First-principles data

PBEsol gives YPd2Zn3 [P6/mmm] a near-Fermi-level density of states (DOS, window half-width ≈ 0.2 eV) of 0.548 states/eV per atom, a Voigt–Reuss–Hill shear modulus of 48.05 GPa, a polycrystalline Young's modulus (Hill) of 127.3 GPa, a C11 of 174.6 GPa, a C12 of 80.18 GPa and a C13 of 94.14 GPa.